Simulation summary

At the DD-RSH-CAM level, nickel in an interstitial position (Ni_i) in A-La2O3 (remark: a lower state may be missing; this method missed its lab check on levels) shows a zero-phonon line energy E_ZPL for capture of a hole by the defect with charge +1 of 4.31 eV, a reorganization energy for hole capture by the q = +1 defect of 1.83 eV, a mean phonon energy E_ph for capture of a hole by the +1 charge state of 41 meV, a classical hole capture barrier from the configuration coordinate diagram (initial charge +1) of 0.85 eV, a PL band maximum ħω_max for radiative capture of a VBM hole in charge state +1 of 2.49 eV and an emission linewidth at 300 K for hole capture by the +1 charge state of 0.79 eV.
According to PBEsol ΔSCF on r²SCAN+rVV10 geometries, a C atom (in C2H6Ga; bonded to 3 H and Ga; one of 2 alike) of the adsorbed product of the step O-H* + GaMe3 → O-GaMe2* + CH4 on α-cristobalite SiO2(101) with 4.9 single silanols per nm² (coverage 0.61 per nm²) (remark: not checked against measurements; the product may have lower forms) has a C 1s BE shift relative to C coordinated to 3 H and one Ga in trimethylgallium (TMG) vapor of -0.36 eV.
At the ωB97M-V/SMD//B3LYP-D4 level, the aqueous oxidation of the Si-Si bond of SiH2-SiH2 in the ring SiH2(SiH2)3 (a cluster model of amorphous silicon) by peracetic acid (3 further explicit waters, etchant at 1 mol/L, multistep oxidation) (remark: this method missed its lab check) shows a reactant-complex free energy at 25 °C, referenced to the free reactants of 25.4 kJ mol⁻¹, a Gibbs free energy of the intermediate (bond intact) relative to the separated reactants at 25 °C of 81.0 kJ mol⁻¹, a ΔG(TS2) vs. separated reactants (Si–O forming, Si–Si and O–O breaking, 2 H transfers, 25 °C) of 93.6 kJ mol⁻¹ and a ΔG_PC relative to isolated reactants (T = 25 °C) of -504.8 kJ mol⁻¹.
At the RPBE ΔSCF on r²SCAN+rVV10 geometries level, a C atom (bonded to N and 3 C) of gaseous (tert-butylimido)tris(diethylamido)tantalum (Ta(NtBu)(NEt2)3) (isolated molecule) (remark: its lab check passed, but lacked some of these elements) shows a C 1s XPS binding energy on the vacuum scale with single-line experimental calibration of 290.74 eV and a C 1s binding energy shift relative to C bonded to 4 H in gas-phase CH4 of -0.10 eV.